DFT results

r2SCAN+rVV10 predicts that MgWMo2Se6 (space group P1) has a calculated energy band gap of 0.53 eV.
hybrid DFT (HSE06) gives Cs2BaI4 (space group C2) a calculated energy band gap of 4.63 eV.
DFT (r2SCAN) predicts that Au2Hf2O5 (space group P2/m, no. 10) has a calculated energy band gap of 0.00 eV.
hybrid DFT (HSE06) predicts that HgAs2S4 (space group P1, no. 1) has a calculated energy band gap of 2.47 eV.
DFT (r2SCAN) gives Re4Tc5Ge (space group Amm2, no. 38) a calculated energy band gap of 0.00 eV.
hybrid DFT (HSE06) predicts that NiSbAs (space group Cc, no. 9) has a calculated energy band gap of 0.79 eV.
r2SCAN+rVV10 gives SiTe3 (space group I4/mcm, no. 140) a calculated energy band gap of 0.00 eV.
hybrid DFT (HSE06) predicts that Cd3Cr9TeS15 (space group P1) has a calculated energy band gap of 1.03 eV.
r2SCAN+U predicts that NiPd2O3 (space group P1, no. 1) has a calculated energy band gap of 0.00 eV.
hybrid DFT (HSE06) predicts that WMo2N6 (space group P3m1, no. 156) has a calculated energy band gap of 1.48 eV.
HSEsol gives Fr2InCmCl6 (space group Fm-3m, no. 225) a calculated energy band gap of 3.66 eV.
r2SCAN+rVV10 predicts that chalcopyrite CuAlSe2 (space group I-42d, no. 122) has a calculated energy band gap of 1.52 eV. Experimentally, CuAlSe2 (I-42d) has a band gap of 2.7 eV.
DFT (r2SCAN) predicts that CsCl-type LaIn (space group Pm-3m) has a calculated energy band gap of 0.00 eV.
hybrid DFT (HSE06) gives ZnGe(NH3)2(S4)S2 (space group I212121, no. 24) a calculated energy band gap of 3.80 eV.
DFT (r2SCAN) gives OsNbO4 (space group I41md, no. 109) a calculated energy band gap of 0.00 eV.
hybrid DFT (HSE06) predicts that Na4WO5 (space group P21/c, no. 14) has a calculated energy band gap of 5.14 eV.